Calculated properties

HISS gives V_O + 2 H near the m-HfO2(001)/a-SiO2 interface (2.5 Å from interface 1, on the monoclinic HfO2 side) (remark: one site in one model; shallow levels aren't counted; the passivant doesn't stay bonded at the defect; its depth differs with its charge) a lowest-energy charge state with the Fermi level at the valence-band maximum of monoclinic HfO2 of 4 e and a lowest-energy charge state with E_F at the CBM of monoclinic HfO2 of -2 e.